{"compound": "LaYPdCu intermetallic", "space_group": "F-43m", "system": "(110)-oriented surface, t_film = 7.5 Å", "method": "r2SCAN+SOC", "remark": "doubtful", "near-Fermi-level density of states (DOS, window half-width ≈ 0.2 eV) [states/eV per atom]": 0.771}
{"compound": "ScTa2Ru", "space_group": "Immm", "system": "(010) surface, 4.5 Å film", "method": "DFT (r2SCAN)", "near-Fermi-level density of states (DOS, window half-width ≈ 0.2 eV) [states/eV per atom]": 1.141}
{"compound": "NbIr2Cu", "system": "(100) film, about 8 Å thick ({110} on the underlying tetragonal axes), with Zn for the outermost Cu", "method": "hybrid DFT (HSE06)", "near-Fermi-level density of states (DOS, window half-width ≈ 0.2 eV) [states/eV per atom]": 0.673}
{"compound": "WIr3 intermetallic", "space_group": "Pm-3m", "method": "DFT (r2SCAN)", "near-Fermi-level density of states (DOS, window half-width ≈ 0.2 eV) [states/eV per atom]": 0.663, "mean carrier speed at the Fermi energy [10⁵ m/s]": 4.715}
{"compound": "Sb2CrS6", "space_group": "C2/m", "system": "sheet, 2 layers", "method": "DFT (r2SCAN)", "near-Fermi-level density of states (DOS, window half-width ≈ 0.2 eV) [states/eV per atom]": 0.340, "spin polarization P close to the Fermi level [%]": -26.36, "largest on-site spin moment [μB]": 2.751}
{"compound": "SnTe5", "space_group": "P2/m", "system": "(100) surface, 11.0 Å film", "method": "optB86b-vdW", "near-Fermi-level density of states (DOS, window half-width ≈ 0.2 eV) [states/eV per atom]": 0.713}
{"compound": "Ag2CuSbTe4", "space_group": "I-42m", "method": "HISS", "near-Fermi-level density of states (DOS, window half-width ≈ 0.2 eV) [states/eV per atom]": 0.095}
{"compound": "NbRh2Al intermetallic", "system": "(110) thin film, approximately 8 Å thick, with Sn on the outermost Al sites", "method": "DFT (PBEsol)", "near-Fermi-level density of states (DOS, window half-width ≈ 0.2 eV) [states/eV per atom]": 0.737}
{"compound": "Ag5Al3 intermetallic", "system": "(100) thin film, ~9 Å thick ({103} of the parent tetragonal lattice), outermost Ag replaced by Au", "method": "DFT (PBEsol)", "near-Fermi-level density of states (DOS, window half-width ≈ 0.2 eV) [states/eV per atom]": 0.329}
{"compound": "Hf5In2 intermetallic", "space_group": "C2/m", "system": "(100)-oriented surface, t_film = 12.6 Å", "method": "hybrid DFT (HSE06)", "near-Fermi-level density of states (DOS, window half-width ≈ 0.2 eV) [states/eV per atom]": 0.780}
{"compound": "Hf5VRu4 intermetallic", "space_group": "P4/mmm", "system": "(110)-oriented surface, t_film = 4.5 Å", "method": "HISS", "remark": "not the ground state; doubtful", "near-Fermi-level density of states (DOS, window half-width ≈ 0.2 eV) [states/eV per atom]": 0.568}
{"compound": "La2Pt6Zn intermetallic", "space_group": "P-3m1", "system": "(0001)-oriented surface, t_film = 6.1 Å", "method": "DFT (PBEsol)", "near-Fermi-level density of states (DOS, window half-width ≈ 0.2 eV) [states/eV per atom]": 0.337}
{"compound": "Ti4FePd3 intermetallic", "space_group": "P4/mmm", "system": "(110)-oriented surface, t_film = 6.0 Å", "method": "hybrid DFT (HSE06)", "near-Fermi-level density of states (DOS, window half-width ≈ 0.2 eV) [states/eV per atom]": 0.458}
{"compound": "BaMg2Ag2Ga2 intermetallic", "space_group": "R-3m", "method": "hybrid DFT (HSE06)", "near-Fermi-level density of states (DOS, window half-width ≈ 0.2 eV) [states/eV per atom]": 0.452}
{"compound": "ScHCl", "space_group": "R-3m", "system": "2D form, N = 3 layers", "method": "N12", "near-Fermi-level density of states (DOS, window half-width ≈ 0.2 eV) [states/eV per atom]": 0.222}
{"compound": "Pd4AuCu intermetallic", "space_group": "P4/mmm", "system": "(110)-oriented surface, t_film = 11.7 Å", "method": "DFT (PBEsol)", "near-Fermi-level density of states (DOS, window half-width ≈ 0.2 eV) [states/eV per atom]": 1.387}
{"compound": "yttrium hafnium phosphide (YHfP2)", "space_group": "R-3m", "method": "DFT (r2SCAN)", "near-Fermi-level density of states (DOS, window half-width ≈ 0.2 eV) [states/eV per atom]": 0.337, "mean carrier speed at the Fermi energy [10⁵ m/s]": 7.128}
{"compound": "zirconium titanium nitride (Zr2TiN2)", "space_group": "C2/m", "system": "(100)-oriented surface, t_film = 9.2 Å", "method": "DFT (LDA)", "near-Fermi-level density of states (DOS, window half-width ≈ 0.2 eV) [states/eV per atom]": 0.857}
{"compound": "Sc2PdAu intermetallic", "space_group": "P4/mmm", "system": "(110)-oriented surface, t_film = 9.4 Å", "method": "DFT (PBEsol)", "remark": "doubtful", "near-Fermi-level density of states (DOS, window half-width ≈ 0.2 eV) [states/eV per atom]": 0.856}
{"compound": "MnCo3Al4 intermetallic", "space_group": "P4/mmm", "method": "WC", "near-Fermi-level density of states (DOS, window half-width ≈ 0.2 eV) [states/eV per atom]": 0.487, "spin polarization P close to the Fermi level [%]": -13.03, "largest on-site spin moment [μB]": 2.066}
{"compound": "MoCo3Al2 intermetallic", "space_group": "P4/mmm", "system": "(101)-oriented surface, t_film = 10.5 Å", "method": "DFT (PBEsol)", "near-Fermi-level density of states (DOS, window half-width ≈ 0.2 eV) [states/eV per atom]": 0.791}
{"compound": "Ru4Ni3 intermetallic", "space_group": "C2/m", "method": "DFT (PBEsol)", "near-Fermi-level density of states (DOS, window half-width ≈ 0.2 eV) [states/eV per atom]": 1.100, "isotropic shear modulus μ (Hill approximation) [GPa]": 153.3, "Hill Young's modulus EH [GPa]": 392.1, "Hill-averaged Poisson ratio": 0.278, "isotropic aggregate VP [km/s]": 6.637, "vt (polycrystal) [km/s]": 3.678}
{"compound": "barium gold oxide (Ba2AuO4)", "space_group": "I4/mmm", "method": "DFT (PBEsol)", "near-Fermi-level density of states (DOS, window half-width ≈ 0.2 eV) [states/eV per atom]": 0.101, "isotropic shear modulus μ (Hill approximation) [GPa]": 49.74, "Hill Young's modulus EH [GPa]": 129.7, "C11 [GPa]": 206.8, "C12 [GPa]": 60.70, "C13 [GPa]": 60.56}
{"compound": "ytterbium platinum antimonide (YbPtSb)", "space_group": "F-43m", "system": "(110)-oriented surface, t_film = 11.5 Å", "method": "HISS", "near-Fermi-level density of states (DOS, window half-width ≈ 0.2 eV) [states/eV per atom]": 0.460}